| Compound | Space group | System | Theory | Result |
|---|---|---|---|---|
| Nb6Ta | I4/mmm | - | HSE06 hybrid DFT | near-Fermi-level density of states (DOS, window half-width ≈ 0.2 eV) 1.253 states/eV per atom |
| CoNb2Ni3 | P6_3/mmc | (10-10) surface, 12.3 Å thick layer | DFT (PBEsol) | near-Fermi-level density of states (DOS, window half-width ≈ 0.2 eV) 1.399 states/eV per atom; near-E_F spin polarization -2.12 %; largest local magnetic moment (spin contribution) 0.526 μ_B |